| Formula | Case | Functional | Remark | ¹⁷O QCC (C_Q) [MHz] | Asymmetry parameter of the nuclear quadrupole interaction |
|---|---|---|---|---|---|
| amorphous In-Zn mixed oxide with a molar In-to-Zn ratio of 1:2 | O atom (bonded to 2 In and 2 Zn; 3.72 Å from the defect) at an O vacancy holding one H (charge +1; as H on metal; the missing O was bonded to 5 Zn; nearest metals Zn at 1.9 Å, Zn at 2.0 Å, Zn at 2.1 Å, Zn at 2.4 Å and Zn at 2.5 Å) | DFT-r2SCAN | such values missed their lab check; a learned potential made the glass | -2.14 | 0.60 |